First-principles data

At the DFT (PBEsol) level, a (110) thin film of intermetallic Ta2WCu (ca. 9 Å thick, outermost copper exchanged for platinum) shows a density of states within about 0.2 eV of the Fermi level of 0.788 states/eV per atom.
According to DFT (r2SCAN), neutral carbon in an interstitial position (C_i) in intermetallic FePt4Pd4 in I4/mmm (27-atom host supercell) has a density of states within about 0.4 eV of the Fermi level of 0.792 states/eV per atom, a spin polarisation near the Fermi level of -25.11 % and a largest spin moment on one atom of 3.489 μB.
According to DFT (r2SCAN), the intermetallic Hf2PtAu(0 1 0) surface in P21/m (film thickness 8.7 Å) has a density of states within about 0.2 eV of the Fermi level of 0.757 states/eV per atom.
According to MACE-MPA-0 (machine-learned potential), a neutral aluminum antisite on the scandium site (Al_Sc) (site 2 of 2) in YSc3Al2N6 (yttrium scandium aluminum nitride) in C2/m (36 atoms per supercell, pure elements as reference) has a formation energy of 1.98 eV.
According to r2SCAN+D4, MgIn2Ga in I-4m2 has a density of states within about 0.2 eV of the Fermi level of 0.355 states/eV per atom and a mean Fermi velocity of 13.12 10⁵ m/s.
According to MACE-MPA-0 (machine-learned potential), Rb2KAg3C6 (rubidium potassium silver carbide) in C2/m has a bulk modulus of 34 GPa.
According to hybrid DFT (HSE06), Ba2SrAu3O6 (barium strontium gold oxide) in C2/m has a calculated band gap of 0.00 eV.
At the rev-vdW-DF2 level, tellurium substituting for antimony (Te_Sb) (site 2 of 4) in In8PAs3Sb4 in Cm (site fraction 1/12) (remark: doubtful: it includes the strain energy of another functional's geometry) shows a substitution energy of -0.48 eV.
According to DFT (PBEsol), VCo2Si3 (vanadium cobalt silicide) in R3m has a density of states within about 0.4 eV of the Fermi level of 0.494 states/eV per atom.
At the DFT (PBEsol) level, YCuSe2 (yttrium copper selenide) in P2/m shows a volume of 22.2 Å³/atom.
At the MACE-MPA-0 (machine-learned potential) level, PtTl2Cl5Br in I4mm shows a volume of 30.2 Å³/atom.
According to hybrid DFT (HSE06), the (1 0 0) face of BaO4 (barium oxide) in C2/c (film thickness 4.9 Å) has a calculated smallest direct gap of 1.008 eV.
According to DFT (r2SCAN), a neutral cobalt antisite on the niobium site (Co_Nb) (next to 12 Co and 4 Nb) in intermetallic Nb3Co8Al in P3m1 (36-atom host supercell) has a density of states within about 0.4 eV of the Fermi level of 1.004 states/eV per atom, a spin polarisation near the Fermi level of -35.42 %, a net spin moment of the cell of 40.79 μB and a largest spin moment on one atom of 1.826 μB.
At the HISS level, Hf3B2 (hafnium boride) in P4/mbm shows a density of states within about 0.4 eV of the Fermi level of 0.662 states/eV per atom.
At the DFT (r2SCAN) level, the (100) surface of Mg2Ga2Al3 in C2/m (9.5 Å film) shows a calculated band gap of 0.00 eV.
According to r2SCAN+D3(BJ), an atomically thin sheet of NbMo3S8 (niobium molybdenum sulfide) in Cm (layer count 2) has a work function of 6.07 eV.
At the PET-OMat-S (machine-learned potential) level, titanium substituting for zirconium (Ti_Zr) (site 4 of 4) in VZr4CN4 in Cm (site fraction 1/12) shows a substitution energy of 0.34 eV.
According to hybrid DFT (HSE06), CaMgSe2 in Amm2 has a density of 3.272 g/cm³, a mean distance to the nearest neighbour of 2.658 Å, a lattice constant a of 5.778 Å, a lattice constant b of 14.33 Å, a lattice constant c of 8.175 Å and a mean distance from Mg to its 4 nearest neighbours of 2.691 Å.
According to DFT (PBEsol), Pb substituting for Mo (14-fold site) in Mo4Cr3 in Cmmm (1 in 16) has a substitution energy of 2.02 eV.
At the PBEsol+DMFT level, copper(II) tantalate in P-1 (remark: not the ground state) shows a largest lasting moment of a d shell in the paramagnet of 0.877 μB and a largest instantaneous moment of a d shell of 0.953 μB.
According to DFT (r2SCAN), a neutral arsenic vacancy (V_As) (site 3 of 6) in InGa3Al2As6 (indium gallium aluminum arsenide) in P1 (24-atom host supercell) has a mean outward shift of the defect site's first shell of neighbours of -0.096 Å and a largest shift of a host atom of 0.503 Å.
According to DFT (r2SCAN), RbNdS2 (rubidium neodymium sulfide) in R-3m has a largest spin moment on one atom of 2.694 μB.
According to PET-OMat-S (machine-learned potential), Au3AgSb4Te4 in Cm (remark: doubtful: it relaxed to a cell whose proportions differ from the given one's by over 8%) has a bulk modulus of 24 GPa.
At the DFT (r2SCAN) level, the intermetallic MgLaCuZn(1 1 0) surface in F-43m (film thickness 4.9 Å) shows a surface energy of 0.93 J/m2.